* a-Si₃N₄ slab terminated by NH₂ (4.3 nm⁻²) and NH (4.3 nm⁻²), reaction C8H18O3P* + H* → C8H18 + HO3P* at a full inhibitor layer of octylphosphonic acid (bound by OctPO3H2 + NH2* → PC8H18O3* + NH3; 4.3 per nm²), 1.16 nm² of surface per supercell: transition-state theory on optB88-vdW//r2SCAN+rVV10 (remark: r2SCAN+rVV10 missed its lab check on layers' densities and losses; its edge-sharing tetrahedra may be unusually reactive; one patch of a glass that a learned potential made; other bonds change too; the slab has a lower form) log10 of the net turnover frequency in s⁻¹ at 150 °C, neglecting competing reactions -18.6, log10 of the net turnover frequency in s⁻¹ at 250 °C, neglecting competing reactions -11.9, log10 of the net turnover frequency in s⁻¹ at 350 °C, neglecting competing reactions -7.8, log10 of the net turnover frequency in s⁻¹ at 450 °C, neglecting competing reactions -4.8
* silicon (100)-(2×1) surface in which every dimer carries one OH group and one hydrogen atom (OH always on the same side of the row), reaction Si-H* + MoCl5 → Si-MoCl4* + HCl, 10 Pa gas pressure, 1.18 nm² cell: transition-state theory on rev-vdW-DF2//r2SCAN+rVV10 (remark: this method missed its lab check on sticking probabilities; a lower path may exist; a lower, reacted state exists; includes a surface proton's move; with estimated vibrations) log10 of the net turnover frequency in s⁻¹ at 150 °C, neglecting competing reactions -2.7, log10 of the net turnover frequency in s⁻¹ at 250 °C, neglecting competing reactions 0.1, log10 of the net turnover frequency in s⁻¹ at 350 °C, neglecting competing reactions 0.1, log10 of the net turnover frequency in s⁻¹ at 450 °C, neglecting competing reactions 0.1
* a-Al₂O₃ with an OH site density of 7.2 sites/nm², reaction O-H* + MoCl5 → O-MoCl4* + HCl at a full inhibitor layer of phenylphosphonic acid (bound by PhPO3H2 + OH* → PC6H6O3* + H2O; 3.6 per nm²), less one molecule per cell,, 10 Pa gas pressure, 1.11 nm² cell: transition-state theory on optB88-vdW//r2SCAN+rVV10 (remark: not checked against measurements; one patch of a glass that a learned potential made; the slab has a lower form; with estimated vibrations) log10 of the net turnover frequency in s⁻¹ at 250 °C, neglecting competing reactions -2.4, log10 of the net turnover frequency in s⁻¹ at 400 °C, neglecting competing reactions -2.4, log10 of the net turnover frequency in s⁻¹ at 550 °C, neglecting competing reactions -2.4
* amorphous HfO2 with 6.7 OH per nm², carrying the product of Mo(cht)(CO)3 → Mo(cht)(CO)2* + CO, reaction Mo(cht)(CO)2* + H2 → MoH(cht)(CO)2* + H* (with that H on an atom that held the fragment, with further changes of bonds), 1.19 nm² cell, gas at 10 Pa: transition-state theory on ωB97M-V//r2SCAN+rVV10 (remark: not checked against measurements; one patch of a glass that a learned potential made; other bonds change too; the precursor's own reaction is doubtful; the product can fall back, so it assumes a further step that takes 1 s; the reference surface relaxed to a lower form; the saddle may be that of another motion; the surface rearranged as it relaxed; with estimated vibrations) log10 of the net turnover frequency in s⁻¹ at 150 °C, neglecting competing reactions -19.0, log10 of the net turnover frequency in s⁻¹ at 250 °C, neglecting competing reactions -17.4, log10 of the net turnover frequency in s⁻¹ at 350 °C, neglecting competing reactions -16.3, log10 of the net turnover frequency in s⁻¹ at 450 °C, neglecting competing reactions -15.6
* OH-covered wurtzite CoO(0001) (5.7 bridging OH/nm²) as a model for the native oxide on Co, reaction O-H* + Ru(tmm)(CO)3 → O-Ru(CO)3(tmm·H)* (Ru(tmm)(CO)3 = tricarbonyl(trimethylenemethane)ruthenium) at a full inhibitor layer of (dimethylamino)trimethylsilane (bound by SiMe3(NMe2) + H* → SiC3H9* + C2H7N; 2.8 per nm²), less one molecule per cell,, 10 Pa gas pressure, 1.40 nm² cell: transition-state theory on r2SCAN+rVV10 (remark: not checked against measurements; the product can fall back, so it assumes a further step that takes 1 s; with estimated vibrations) log10 of the net turnover frequency in s⁻¹ at 150 °C, neglecting competing reactions -10.7, log10 of the net turnover frequency in s⁻¹ at 250 °C, neglecting competing reactions -11.3, log10 of the net turnover frequency in s⁻¹ at 350 °C, neglecting competing reactions -11.7
* W(110) (clean surface), reaction Mo(cht)(CO)3 → Mo(cht)(CO)3* (between the inhibitors; Mo(cht)(CO)3 = tricarbonyl(cycloheptatriene)molybdenum) at a full inhibitor layer of 3-hexyne (bound by hexyne → C6H9* + ½ H2; 3.4 per nm²), less one molecule per cell,, 10 Pa gas pressure, 1.48 nm² cell: transition-state theory on rev-vdW-DF2//r2SCAN+rVV10 (remark: not checked against measurements; from a constrained structure, not a true saddle; the top may be a constrained point on the way into the layer; with estimated vibrations) log10 of the net turnover frequency in s⁻¹ at 150 °C, neglecting competing reactions -1.5, log10 of the net turnover frequency in s⁻¹ at 250 °C, neglecting competing reactions -2.0, log10 of the net turnover frequency in s⁻¹ at 350 °C, neglecting competing reactions -2.3
* disordered RuO2 layer on Ru(0001), with 3.8 OH per nm² (a model of ruthenium's native oxide), reaction MoCl5 → MoCl4* + Cl* at a full inhibitor layer of butanethiol (bound by BuSH + OH* → C4H9S* + H2O; 3.8 per nm²), less one molecule per cell,, 1.57 nm² cell, gas at 10 Pa: transition-state theory on r2SCAN+rVV10 (remark: not checked against measurements; from a constrained structure, not a true saddle; its electronic state is in doubt; one patch of a glass that a learned potential made; the adsorbed precursor is ionized, so this holds only at about one per cell; the product can fall back, so it assumes a further step that takes 1 s; the reference layer relaxed to a lower form; the top may be a constrained point on the way into the layer; with estimated vibrations) log10 of the net turnover frequency in s⁻¹ at 250 °C, neglecting competing reactions -1.5, log10 of the net turnover frequency in s⁻¹ at 400 °C, neglecting competing reactions -4.4, log10 of the net turnover frequency in s⁻¹ at 550 °C, neglecting competing reactions -6.2
* amorphous TiO2 with 4.1 OH per nm², carrying the product of O-H* + Ru(dmpd)2 → O-Ru(dmpd)* + Hdmpd, reaction Ru(dmpd)* + H2 → RuH* + Hdmpd, 1.46 nm² cell, gas at 10 Pa: transition-state theory on r2SCAN+rVV10 (remark: not checked against measurements; one patch of a glass that a learned potential made; the precursor's own reaction is doubtful; the product can fall back, so it assumes a further step that takes 1 s; with estimated vibrations) log10 of the net turnover frequency in s⁻¹ at 150 °C, neglecting competing reactions -7.6, log10 of the net turnover frequency in s⁻¹ at 250 °C, neglecting competing reactions -8.4, log10 of the net turnover frequency in s⁻¹ at 350 °C, neglecting competing reactions -8.9, log10 of the net turnover frequency in s⁻¹ at 450 °C, neglecting competing reactions -9.3
* bare Mo(110), reaction Al(iBu)3 → C12H26Al* + H* (by C-H scission; Al(iBu)3 = triisobutylaluminium) at a full inhibitor layer of butanethiol (bound by BuSH → C4H9S* + ½ H2; 5.9 per nm²), 1.54 nm² cell, gas at 10 Pa: transition-state theory on optB88-vdW//r2SCAN+rVV10 (remark: not checked against measurements; from a constrained structure, not a true saddle; the final products' energy is unknown; the inhibitors move aside, over an unknown barrier; with estimated vibrations) log10 of the net turnover frequency in s⁻¹ at 150 °C, neglecting competing reactions -35.9, log10 of the net turnover frequency in s⁻¹ at 250 °C, neglecting competing reactions -29.8, log10 of the net turnover frequency in s⁻¹ at 350 °C, neglecting competing reactions -25.5
* bare Ru(0001), reaction Ru(tmm)(CO)3 → C7H5O3Ru* + H* (by C-H scission; Ru(tmm)(CO)3 = tricarbonyl(trimethylenemethane)ruthenium) at a full inhibitor layer of 1-octanethiol (bound by OctSH → C8H17S* + ½ H2; 5.7 per nm²), 1.57 nm² cell, gas at 10 Pa: transition-state theory on r2SCAN+rVV10 (remark: not checked against measurements; from a constrained structure, not a true saddle; the final products' energy is unknown; the inhibitors move aside, over an unknown barrier; with estimated vibrations) log10 of the net turnover frequency in s⁻¹ at 150 °C, neglecting competing reactions -57.0, log10 of the net turnover frequency in s⁻¹ at 250 °C, neglecting competing reactions -46.3, log10 of the net turnover frequency in s⁻¹ at 350 °C, neglecting competing reactions -39.1
* OH-terminated hexagonal La₂O₃(0001) at a coverage of 10.0 OH nm⁻², reaction [C6H5N]H* + Hf(NMe2)4 → [C6H5N]Hf(NMe2)3* + HNMe2 (Hf(NMe2)4 = tetrakis(dimethylamido)hafnium) at a full inhibitor layer of aniline (bound by aniline + OH* → C6H6N* + H2O; 3.3 per nm²), less one molecule per cell,, 10 Pa gas pressure, 1.20 nm² cell: transition-state theory on optB88-vdW//r2SCAN+rVV10 (remark: not checked against measurements; the slab has a lower form; the surface has many forms, and lower ones may exist; with estimated vibrations) log10 of the net turnover frequency in s⁻¹ at 150 °C, neglecting competing reactions -5.7, log10 of the net turnover frequency in s⁻¹ at 250 °C, neglecting competing reactions -5.6, log10 of the net turnover frequency in s⁻¹ at 350 °C, neglecting competing reactions -5.8
* α-cristobalite SiO2(101) with 4.9 Si-H per nm², reaction HfCp(NMe2)3 → Hf(C5H5)(NMe2)2* + NMe2* (opening one of the surface's Si-O bonds; HfCp(NMe2)3 = (cyclopentadienyl)tris(dimethylamido)hafnium), 1.63 nm² cell, gas at 10 Pa: transition-state theory on ωB97M-V//r2SCAN+rVV10 (remark: r2SCAN+rVV10 missed its lab check on sticking probabilities; a lower path may exist; with estimated vibrations) log10 of the net turnover frequency in s⁻¹ at 150 °C, neglecting competing reactions -27.9, log10 of the net turnover frequency in s⁻¹ at 250 °C, neglecting competing reactions -23.4, log10 of the net turnover frequency in s⁻¹ at 350 °C, neglecting competing reactions -20.4, log10 of the net turnover frequency in s⁻¹ at 450 °C, neglecting competing reactions -18.1
* Pt(111) (clean surface), reaction Ru(acac)2(CO)2 → C12H13O6Ru* + H* (by C-H scission; Ru(acac)2(CO)2 = bis(acetylacetonato)dicarbonylruthenium), 10 Pa gas pressure, 1.67 nm² cell: transition-state theory on r2SCAN+rVV10 (remark: this method missed its lab check on sticking probabilities; assumes that the H is carried off; the adsorbed molecule has a nearly broken bond) log10 of the net turnover frequency in s⁻¹ at 150 °C, neglecting competing reactions 4.0, log10 of the net turnover frequency in s⁻¹ at 250 °C, neglecting competing reactions 4.1, log10 of the net turnover frequency in s⁻¹ at 350 °C, neglecting competing reactions 4.0, log10 of the net turnover frequency in s⁻¹ at 450 °C, neglecting competing reactions 4.0
* clean TiN (100) facet, reaction [CH3O]* + Mo(CO)6 → [CH3O]Mo(CO)5* + CO at a full inhibitor layer of trimethoxy(phenyl)silane (bound by SiPh(OMe)3 → SiC8H11O2* + CH3O*; 1.1 per nm²), 10 Pa gas pressure, 1.78 nm² cell: transition-state theory on optB88-vdW//r2SCAN+rVV10 (remark: not checked against measurements; an unconfirmed saddle; the separated products may be too high; with estimated vibrations) log10 of the net turnover frequency in s⁻¹ at 150 °C, neglecting competing reactions -8.0, log10 of the net turnover frequency in s⁻¹ at 250 °C, neglecting competing reactions -6.8, log10 of the net turnover frequency in s⁻¹ at 350 °C, neglecting competing reactions -6.0
* Cu(111) (clean surface), reaction Ru(tmm)(CO)3 → Ru(tmm)(CO)2* + CO* (Ru(tmm)(CO)3 = tricarbonyl(trimethylenemethane)ruthenium) at a full inhibitor layer of benzotriazole (bound by benzotriazole → C6H4N3* + ½ H2; 4.7 per nm²), 10 Pa gas pressure, 1.48 nm² cell: transition-state theory on r2SCAN+rVV10 (remark: not checked against measurements; a surface atom is drawn up, over an unknown barrier; from a constrained structure, not a true saddle; the final products' energy is unknown; with estimated vibrations) log10 of the net turnover frequency in s⁻¹ at 150 °C, neglecting competing reactions -33.6, log10 of the net turnover frequency in s⁻¹ at 250 °C, neglecting competing reactions -27.4, log10 of the net turnover frequency in s⁻¹ at 350 °C, neglecting competing reactions -23.2
* a-InGaZnO₄ with an OH site density of 6.9 sites/nm², reaction O-H* + RuO4 → O-RuO3(OH)*, 10 Pa gas pressure, 1.16 nm² cell: transition-state theory on optB88-vdW//r2SCAN+rVV10 (remark: r2SCAN+rVV10 missed its lab check on sticking probabilities; its electronic state is in doubt; one patch of a glass that a learned potential made; the product can fall back, so it assumes a further step that takes 1 s; the slab has a lower form; with estimated vibrations) log10 of the net turnover frequency in s⁻¹ at 150 °C, neglecting competing reactions -13.1, log10 of the net turnover frequency in s⁻¹ at 250 °C, neglecting competing reactions -13.1, log10 of the net turnover frequency in s⁻¹ at 350 °C, neglecting competing reactions -13.0, log10 of the net turnover frequency in s⁻¹ at 450 °C, neglecting competing reactions -12.9